Computed values

compound & functional & Ni-N distance in the transition state (breaking bond) [Å] & magnitude of the transition state's imaginary frequency (rigid slab) [cm-1] & net Bader charge on the adsorbate in the transition state [e] & zero-point correction to the forward barrier [eV] \\
\hline
reaction Ni(CH3NC(CH3)NCH2)* → Ni* + CH3NC(CH3)NCH2* on Ni-terminated δ-Ni2Si(100) (axes b < a < c) & rev-vdW-DF2 & 2.80 & 44 & -0.40 & -0.02 \\